Simulation summary

At the rev-vdW-DF2 level, an ordered monolayer of the thiol C12H10S (R-SH → RS* + ½ H2, R = biphenyl-4-yl) on clean Cu(100) single-crystal surface (5.26 molecules per nm², 2 per cell) (remark: without the metal adatoms that real thiolates bind) shows an average number of bonds between adsorbate and surface, Nb of 4 per molecule and an average S(molecule)–Cu(surface) bond distance of 2.34 Å. According to rev-vdW-DF2, an ordered monolayer of the aminosilane C16H21NSi (O-H* + R-SiMe2(NMe2) → O-SiMe2R* + HNMe2, R = biphenyl-4-yl) on OH-covered (0001) face of α-Al2O3 bearing 15.3 bridging OH groups per square nanometre (2.56 molecules per nm², 2 per cell) has an average number of bonds between adsorbate and surface, Nb of 1 per molecule and an average Si(molecule)–O(surface) bond distance of 1.67 Å. At the rev-vdW-DF2 level, an ordered monolayer of the phosphonic acid C6H7O3P (R-PO(OH)2 → RPO3* + H2, R = phenyl) on bare Co(0001) (3.17 molecules per nm², 1 per cell) shows an average number of bonds between adsorbate and surface, Nb of 5 per molecule and an average O(molecule)–Co(surface) bond distance of 2.11 Å. According to rev-vdW-DF2, an ordered monolayer of the phosphonic acid C6H7O3P (R-PO(OH)2 → RPO3* + H2, R = phenyl) on clean TiN(100) (3.74 molecules per nm², 1 per cell) has an average number of bonds between adsorbate and surface, Nb of 3 per molecule and an average O(molecule)–Ti(surface) bond distance of 1.99 Å. According to rev-vdW-DF2, an ordered monolayer of the carboxylic acid C3H6O2 (R-COOH → RCOO* + ½ H2, R = ethyl) on clean Ru(0001) single-crystal surface (3.97 molecules per nm², 1 per cell) has an average number of bonds between adsorbate and surface, Nb of 2 per molecule and an average O(molecule)–Ru(surface) bond distance of 2.10 Å. According to rev-vdW-DF2, an ordered monolayer of the carboxylic acid C13H10O2 (R-COOH → RCOO* + H*, R = biphenyl-4-yl, H* on a surface anion) on bare (-111) surface of the monoclinic polymorph of HfO2 (2.29 molecules per nm², 1 per cell) has an average number of bonds between adsorbate and surface, Nb of 2 per molecule and an average O(molecule)–Hf(surface) bond distance of 2.21 Å.